At the r²SCAN with a full core hole level, an O atom (neighbours In at 2.07 Å (which has 5 O), In at 2.07 Å (6 O), In at 2.08 Å (6 O)) in amorphous oxide of In and Ga in the atomic ratio 1:1 (defect-free, quenched sample 2, 1 eV broadening, energy scale calibrated to ZnO's measured peak) (remark: such values missed their lab check; a learned potential made the glass) shows an onset of the O K-edge absorption (where the cross-section reaches 0.25 Mb) of 531.35 eV, a centroid of the O K-edge absorption (over 528 to 548 eV) of 538.28 eV, a peak energy of the O K-edge absorption (1st of 3 peaks) of 532.7 eV, a peak energy of the O K-edge absorption (2nd of 3 peaks) of 539.2 eV and a peak energy of the O K-edge absorption (3rd of 3 peaks) of 545.6 eV.
At the scalar-relativistic r²SCAN level, an isolated pair of neutral Ga and Ge atoms (lowest electronic state found, the interaction energy over the bare nuclei's repulsion) (remark: not checked against measurements) shows a screening function (1.2 Å apart) of 0.00330, a screening function (1.3 Å apart) of 0.00225, a screening function (1.4 Å apart) of 0.00150, a screening function (1.5 Å apart) of 0.000970, a screening function (1.6 Å apart) of 0.000583 and a screening function (1.8 Å apart) of 0.000102.
At the r²SCAN-D4//PBE0-D3(BJ) level, gaseous MoEt4 shows an energy of the broken-symmetry singlet relative to the triplet of 49.4 kJ/mol.
According to PBE0-D3(BJ)//ωB97X-D3(BJ), electron-impact ion-pair formation from gas-phase Mo(C₆H₆)₂ producing Mo(C₆H₆)⁻ and C₆H₆⁺ (remark: not checked against measurements) has a thermochemical threshold energy at 0 K of 12.02 eV.
According to r²SCAN, the 102 O atoms in amorphous 4:1:1 indium-gallium-zinc oxide (defect-free, quenched sample 3) (remark: not checked against measurements; a learned potential made the glass) has a mean initial-state O 1s binding-energy shift (of the 22 bonded to 3 In and 1 Zn, relative to the mean of all) of 0.12 eV, a mean initial-state O 1s binding-energy shift (of the 13 bonded to 4 In, relative to the mean of all) of -0.09 eV and a mean initial-state O 1s binding-energy shift (of the 3 bonded to 1 In, 1 Ga and 2 Zn, relative to the mean of all) of 0.43 eV.
According to ωB97M-V//ωB97X-D3(BJ), the gas-phase ion-pair formation e⁻ + HCHO → HCO⁺ + H⁻ + e⁻ (remark: not checked against measurements) has a thermochemical threshold energy at 0 K of 11.14 eV.
According to HSE06 ΔSCF on r²SCAN+rVV10 geometries, a C atom (in C2H4; bonded to 2 H and C, and to Si of the surface) of reacted C2H4 (inserted into a surface Si-N bond) on amorphous Si3N4 with 4.3 NH2 and 4.3 NH per nm² (coverage 0.86 per nm²) (remark: not checked against measurements; one small patch, and a learned potential made the glass; the surface is metastable, as it has a lower form; other products may be lower) has a core-level C 1s binding-energy shift (relative to C bonded to 2 H and C in gaseous C2H4) of -2.88 eV.
According to transition-state theory on RPBE//r²SCAN+rVV10, the reaction Al(CH3)3(g) + H* → Al(CH3)2* + CH4(g) (exchange with a surface group; the two bonds swap partners) at a surface C atom on H-covered 4H-SiC(000-1) (0.98 nm² cell) (remark: not checked against measurements) has a log10 of the rate of crossing the barrier in s⁻¹ (from the gas at 1 Torr, per free site, 1100 °C) of -7.9, a log10 of the rate of crossing the barrier in s⁻¹ (from the gas at 1 Torr, per free site, 1350 °C) of -6.7 and a log10 of the rate of crossing the barrier in s⁻¹ (from the gas at 1 Torr, per free site, 1600 °C) of -5.7.
According to rev-vdW-DF2, SiHCl₂(ads) on Ir(111) (remark: this method missed its lab check) has a formation energy (against HCl(g), SiH4(g) and H2(g)) of -3.33 eV.
According to RPBE + harmonic transition-state theory on rescaled r²SCAN geometries and vibrations, H interstitial migration in niobium metal (Nb) (Im3̄m, #229) (no tunneling) (remark: the same calculation in r2SCAN missed its lab check on activation energies; rough, as the barrier is comparable to kT) has a log10 of the diffusivity in m²/s (100 °C) of -8.6, a log10 of the diffusivity in m²/s (400 °C) of -7.7, a log10 of the diffusivity in m²/s (800 °C) of -7.3, an activation energy of diffusion (Arrhenius slope at 400 °C) of 0.14 eV and a log10 of the diffusion prefactor D0 in m²/s (400 °C) of -6.7.
According to DFT-LDA, the AbA–BcB stacking of bilayer MoSSe with its Se-Mo-S sheets in Se-to-Se contact (sites lettered from the bottom, anions in capitals) (remark: not checked against measurements) has a valence band maximum relative to the vacuum above of -6.082 eV and a conduction band minimum relative to the vacuum above of -4.806 eV.
At the r²SCAN+rVV10 level, a surface O atom (bonded to 3 Al, and to C of the adsorbate; level with the adsorbate-free surface's top heavy atom) beside intact adsorbed CO2 on clean α-Al₂O₃(0001) surface (coverage 0.73 per nm²) shows a shortest bond length O-Al of 1.89 Å, a longest bond length O-Al of 2.16 Å and a bond length O-C (to the adsorbate) of 1.39 Å.
According to PW6B95-D3(BJ)//ωB97X-D3(BJ), the gas-phase reaction HfI4 + cyclo[NHSiH2NHSiH2] → Hf(NHSiH2NHSiH2I)I3 (second reactant: a molecular model of a silazane ring of two Si; surface modeled: silicon nitride) (remark: not checked against measurements; the new group bends back onto the metal, which a surface may not allow; a structure keeps a stray imaginary mode) has a reaction enthalpy at 298 K of -96.8 kJ/mol.
According to BEEF-vdW on rescaled rev-vdW-DF2 geometries, F diffusion toward the bulk at the Si-terminated TaSi₂(101̄2) surface (1.0 F atoms/nm², from its most stable site on the surface to that up to 2.15 Å deep) (remark: not checked against measurements) has an overall barrier (without zero-point energy) of 3.54 eV.
At the r²SCAN+rVV10 level, the reaction O-H* + Zr(NEtMe)4 → O-Zr(NEtMe)3* + HNEtMe (first ligand exchange) on hydroxylated ZrO₂ (monoclinic) (1̄11), 4.5 bridging OH/nm^2 (1.33 nm² cell) (remark: crowded by its periodic images) shows a H-N distance at the transition state (a bond that the reaction forms) of 1.45 Å, a Zr-O distance at the transition state (a bond that the reaction forms) of 2.79 Å, a O-H distance at the transition state (a bond that the reaction breaks) of 1.09 Å, a Zr-N distance at the transition state (a bond that the reaction breaks) of 2.29 Å and a lower bound on the transition state's imaginary frequency of 175 cm-1.
At the B3LYP-D4/C-PCM level, the first intermediate in the aqueous cleavage of the Zn-O bond of Zn(OH)(H2O)2-OIn(OH)2(H2O) (a cluster model of an oxide of In, Ga, Zn or Sn, such as IGZO or ITO) by oxalic acid (3 further explicit waters, etchant at 1 mol/L, a path on which the metal first binds the new group; at this point: with the bond whole and a new group other than water on the metal) shows a Zn-O distance (bond to the leaving group) of 1.995 Å.
At the r²SCAN with HSE06 band edges level, a Se atom occupying an O lattice site in rutile titania (P4₂/mnm, #136) (remark: a further charge may be stable) shows a highest stable charge of 6 e and a lowest stable charge of 0.00 e.
According to RPBE//rev-vdW-DF2, COOH adsorbed on Mo(110) precovered with 2.3 (Cp) per nm² (1.75 nm² cell) (remark: the same calculation in rev-vdW-DF2 missed its lab check on clean surfaces; the clean surface's cell may differ in width) has a change in adsorption energy from the clean surface (positive if weaker) of 0.12 eV.
At the harmonic transition-state theory on optB88-vdW//rev-vdW-DF2 level, the step in which adsorbed RhCl(CO)₂ and adsorbed AlH₃ react to give adsorbed AlH₃Cl and adsorbed Rh(CO)₂ on Al/Rh-terminated RhAl(110) (remark: the same calculation in rev-vdW-DF2 missed its lab check on barriers; further bonds break past the saddle) shows a log10 of the forward rate constant in s⁻¹ (200 °C, per site at unit coverages) of 6.1, a log10 of the forward rate constant in s⁻¹ (300 °C, per site at unit coverages) of 7.2, a log10 of the forward rate constant in s⁻¹ (400 °C, per site at unit coverages) of 8.0 and a log10 of the backward rate constant in s⁻¹ (300 °C, per site at unit coverages) of -1.4.
According to RPBE//r²SCAN+rVV10, the reaction HF(g) → HF(surface, split or whole) on hydroxylated wurtzite ZnO(0001), with 5.6 bridging OH per nm², after adsorbing 1.8 HF per nm² (1.08 nm² cell) (remark: not checked against measurements; a rebuilt layer, which a real surface needn't reach; the polar slab has an unscreened field) has a mean reaction energy (from zero up to this coverage) of -1.33 eV and a mean reaction energy (from 0.9 per nm² up to this coverage) of -1.29 eV.
According to HSE06 + transition-state theory with a kT/h prefactor, oxygen vacancy (V_O) close to the interface between amorphous HfO₂ and amorphous InGa₃Zn₂O₈ (0.2 Å into the amorphous HfO2 from interface 1, total charge +2, reaction: H in the O vacancy + H on a nearby anion → the vacancy + H2) (remark: one path at one site in one model; an end point may not be fully relaxed; the products have a lower arrangement; not checked against measurements) has a log10 of the zero-point-corrected reverse rate per second (at 125 °C) of 8.3 and a log10 of the zero-point-corrected reverse rate per second (at 400 °C) of 10.4.
At the HSE06 on r²SCAN geometries level, a Zn atom (bonded to 4 O; 3.93 Å from the defect) at interstitial H (charge -1; as a hydroxyl; nearest metals Zn at 2.6 Å, In at 2.6 Å, In at 2.7 Å, Ga at 3.0 Å and In at 3.4 Å) in a-InGaZnO₄ obtained at a quenching rate of 270 K ps⁻¹ (remark: such values missed their lab check; a learned potential made the glass; metals trap two of the electrons, and in HSE06 such forms are almost never as stable as charge +1) shows a quadrupole coupling C_Q of ⁶⁷Zn of 43.3 MHz.
According to ωB97M-V//r²SCAN+rVV10, the reaction O-H* + SiH(NMe2)3 → O-SiH(NMe2)2* + HNMe2 (first ligand exchange) on OH-terminated amorphous SiO₂ (4.1 OH/nm²) (1.45 nm² cell) (remark: r2SCAN+rVV10 missed its lab check on barriers; a higher saddle may lie on the way; a lower path may exist; one patch of a glass that a learned potential made; the saddle covers only a later part of the step) has an activation barrier (from the adsorbed state) of 0.56 eV, a transition-state energy (relative to the separated reactants) of -0.68 eV, a reverse barrier (from the adsorbed products) of 0.61 eV and an overall barrier (largest rise from any state to a later one, desorption included) of 0.56 eV.
At the ωB97M(2)//PBE0-D3(BJ) level, the gas-phase reaction SiH3(tBu) → SiH4 + Me2C=CH2 (remark: not checked against measurements) shows an activation enthalpy at 298 K (one step) of 367.3 kJ/mol.
At the BEEF-vdW on rescaled rev-vdW-DF2 geometries level, the Si-terminated ZrSi₂(021) slab with Sb substituted at one Si site 5.6 Å below the surface (axes c < a < b) (remark: the same calculation in rev-vdW-DF2 missed its lab check on pure metals) shows a substitution energy (Sb taken from gaseous SbH3 minus 3/2 H2, Si returned to solid Si) of 0.06 eV.
According to r²SCAN on HSE06 geometries, the complex formed by the O self-interstitial and a H interstitial in hafnia (HfO₂) (Pca2₁, #29) (charge 0, spin 1/2, about C1 symmetry, nucleus: O with 1 H at 0.99 Å and 3 Hf at 2.14 to 2.40 Å, part of the defect, 2.29 Å from the atom with the most spin) (remark: this charge is never the stable one; the electron may be partly the host's own) has a quadrupole coupling eQVzz/h of ¹⁷O of -4.64 MHz and a net spin on the atom (in its Voronoi cell) of 0.017 electrons.
According to r²SCAN, wurtzite GaN containing 4.17 at.% boron relative to total cations ((0001) film at -1% biaxial strain, one quasi-random Ga46B2N48 cell) (remark: not checked against measurements) has a lattice constant a of 3.126 Å and a lattice constant c of 5.168 Å.
At the HSE06 ΔSCF on r²SCAN+rVV10 geometries level, a C atom (in C2H6N; bonded to 3 H and N; one of 2 alike) of the adsorbed product of the step Hf(NMe2)4 → Hf(NMe2)3* + NMe2* on clean Ge(100)-p(2×2) surface with asymmetric dimers (coverage 0.78 per nm²) (remark: its lab check passed, but had no case like this; the product may have lower forms) shows a core-level C 1s binding energy (from the vacuum level of the adsorbate-free surface, calibrated to one measured line) of 289.99 eV.
At the binary-encounter-Bethe (BEB) theory on Hartree-Fock orbitals with an ωB97M-V threshold level, gaseous Ru(C4H6)(CO) (name: (butadiene)(carbonyl)ruthenium) (remark: not checked against measurements; Hartree-Fock's electronic state may differ from DFT's) shows an electron-impact ionization rate coefficient (Maxwellian electrons, kT = 2 eV) of 8.7e-16 m³/s, an electron-impact ionization rate coefficient (Maxwellian electrons, kT = 3 eV) of 5.3e-15 m³/s, an electron-impact ionization rate coefficient (Maxwellian electrons, kT = 5 eV) of 2.8e-14 m³/s and an electron-impact ionization rate coefficient (Maxwellian electrons, kT = 10 eV) of 1.3e-13 m³/s.
According to r²SCAN+rVV10, the reaction HfCp(NMe2)3 → C11H22HfN3* + H* (by C-H scission; HfCp(NMe2)3 = (cyclopentadienyl)tris(dimethylamido)hafnium) at a full inhibitor layer of butanethiol (bound by BuSH → C4H9* + S* + ½ H2; 2.7 per nm²), less one molecule per cell, on pristine W(110) (1.48 nm² cell) (remark: not checked against measurements) has a reaction energy (from the separated reactants to the adsorbed products) of -1.98 eV.
At the RPBE//rev-vdW-DF2 level, the reaction Cu(cyclo[CH2CH2CHCHCH2CHCHCH])* → Cu* + cyclo[CH2CH2CHCHCH2CHCHCH]* on Cu(111) (remark: this method puts whole depositions too far uphill) shows a reaction energy (each species adsorbed separately) of 0.60 eV.
At the transition-state theory on rev-vdW-DF2//r²SCAN+rVV10 level, HfCl4 adsorbed on a full inhibitor layer of aniline (bound by aniline → C6H6N* + ½ H2; 4.3 per nm²), less one molecule per cell, on bare NiAl(110) slab (0.92 nm² cell, gas at 10 Pa) (remark: not checked against measurements; with estimated vibrations) shows a log10 of the equilibrium fractional coverage by the intact molecule, ignoring reactions (250 °C) of -8.2.